DFT results

Q: What does PBE+D3(BJ) give for HfSSe (P3m1) (-3% biaxial strain in the (0001) plane)?
A: The energy relative to the unstrained cell is 22.63 meV/atom and the mean in-plane stress, positive in tension is -5.225 GPa.

Q: What does MACE-MPA-0 (machine-learned potential) give for CoFeBaAs2 (I-4m2) ((100) biaxial strain, ε = -2.4%)?
A: The energy relative to the unstrained cell is 10.48 meV/atom and the mean in-plane stress, positive in tension is -3.586 GPa.

Q: What does PET-OMat-S (machine-learned potential) give for a two-dimensional crystal of SnSSe (uniaxial strain of +2.25% in the sheet plane, transverse to the shortest primitive vector)?
A: The energy relative to the unstrained cell is 3.541 meV/atom and the uniaxial stress, positive in tension is 1.200 N/m.

Q: What does PET-MAD-S 1.6+D3(BJ) (machine-learned potential) give for tungsten disulphide (WS2) (P6_3/mmc) (uniaxial strain ∥ [11-20]: +2%)?
A: The energy relative to the unstrained cell is 5.308 meV/atom and the uniaxial stress, positive in tension is 4.653 GPa.

Task: estimate the r2SCAN+rVV10 result for Hg2STe (P-4m2) (uniaxial strain ∥ [001]: +1%).
Answer: energy relative to the unstrained cell 0.200 meV/atom and uniaxial stress, positive in tension 0.218 GPa

Task: estimate the rigid-ion Morse (force field) result for SnSiO4 (Pc) (+2% biaxial strain in the (001) plane) (remark: doubtful: it relaxed to a cell whose proportions differ from the given one's by over 8%).
Answer: energy relative to the unstrained cell 9.244 meV/atom and mean in-plane stress, positive in tension 4.393 GPa

Q: What does SevenNet-l3i5 (machine-learned potential) give for Cu3AgCo4 (I4/mmm) (uniaxial strain ∥ [001]: +1.6%)?
A: The energy relative to the unstrained cell is 1.312 meV/atom and the uniaxial stress, positive in tension is 2.169 GPa.

Q: What does SevenNet-0 (machine-learned potential) give for NbScC2 (R-3m) ((0001) biaxial strain, ε = -0.5%)?
A: The energy relative to the unstrained cell is 0.688 meV/atom and the mean in-plane stress, positive in tension is -1.827 GPa.

Task: estimate the GFN1-xTB (tight binding) result for SiGe (P-6m2) ((10-10) biaxial strain, ε = -0.5%).
Answer: energy relative to the unstrained cell 0.560 meV/atom and mean in-plane stress, positive in tension -0.771 GPa

Q: What does PET-OMat-S+D3(BJ) (machine-learned potential) give for beta-gallium(II) selenide (sheared by +1.12% between the [1-100] and [0001] axes)?
A: The energy relative to the unstrained cell is 0.083 meV/atom and the shear stress is 0.094 GPa.

Task: estimate the rigid-ion Morse (force field) result for Sc2Ti2O7 (C2/m) (+1.5% biaxial strain in the (010) plane, other dimensions held).
Answer: energy relative to the unstrained cell 5.878 meV/atom and mean in-plane stress, positive in tension 4.567 GPa

Q: What does GGA-PBEsol give for PbSi5N8 (R-3m) ((0001) biaxial strain, ε = +1.5%)?
A: The energy relative to the unstrained cell is 7.931 meV/atom and the mean in-plane stress, positive in tension is 8.813 GPa.

Q: What does DFT-LDA give for 2H-lead diiodide ((0001) biaxial strain, ε = -2.25%)?
A: The energy relative to the unstrained cell is 3.799 meV/atom and the mean in-plane stress, positive in tension is -0.708 GPa.

Task: estimate the MACE-MPA-0+D3(BJ) (machine-learned potential) result for P-gold monobromide (uniaxial strain ∥ [100]: -4.5%).
Answer: energy relative to the unstrained cell 2.147 meV/atom and uniaxial stress, positive in tension -0.558 GPa

Q: What does GGA-PBEsol give for Sn5SiGe6 (P31m) (sheared by +1.5% between the [1-100] and [11-20] axes)?
A: The energy relative to the unstrained cell is 0.696 meV/atom and the shear stress is 0.550 GPa.

Q: What does GGA-PBEsol give for Ga2In2PAs2Sb (Pmm2) (uniaxial strain ∥ [001]: -1.6%)?
A: The energy relative to the unstrained cell is 1.201 meV/atom and the uniaxial stress, positive in tension is -0.877 GPa.

Task: estimate the PET-OMat-S (machine-learned potential) result for Mo2WNb2 (I4/mmm) (uniaxial ε_[100] = -4.5%, ε_⊥ = 0).
Answer: energy relative to the unstrained cell 45.04 meV/atom and uniaxial stress, positive in tension -20.18 GPa

Task: estimate the PET-OMAD-S (machine-learned potential) result for NbTaO5 (P2_1/m) (sheared by +2.25% between the [001] and [010] axes).
Answer: energy relative to the unstrained cell 0.402 meV/atom and shear stress 0.395 GPa

Task: estimate the PBE+D3(BJ) result for WNbS3Se (P3m1) ((0001) biaxial strain, ε = +1.2%).
Answer: energy relative to the unstrained cell 3.853 meV/atom and mean in-plane stress, positive in tension 2.869 GPa

Task: estimate the rigid-ion Morse (force field) result for ilmenite-type magnesium metasilicate ((0001) biaxial strain, ε = +3%).
Answer: energy relative to the unstrained cell 22.02 meV/atom and mean in-plane stress, positive in tension 11.61 GPa

Q: What does r²SCAN give for GeTiO4 (F-43m) (-4.5% biaxial strain in the (001) plane)?
A: The energy relative to the unstrained cell is 22.31 meV/atom and the mean in-plane stress, positive in tension is -3.344 GPa.

Q: What does rigid-ion Morse (force field) give for orthorhombic calcium titanium oxide (Pnma) ((001) biaxial strain, ε = -1%)?
A: The energy relative to the unstrained cell is 2.544 meV/atom and the mean in-plane stress, positive in tension is -3.691 GPa.

Task: estimate the MACE-MPA-0 (machine-learned potential) result for Sn2LaKO6 (I-42m) (-2.25% biaxial (001) strain at constant perpendicular cell length).
Answer: energy relative to the unstrained cell 14.43 meV/atom and mean in-plane stress, positive in tension -8.080 GPa

Q: What does PET-MAD-S 1.6+D3(BJ) (machine-learned potential) give for a sheet of HfZrN2Br2 (+1.5% uniaxial strain in its plane, at right angles to a shortest lattice vector)?
A: The energy relative to the unstrained cell is 1.636 meV/atom and the uniaxial stress, positive in tension is 1.851 N/m.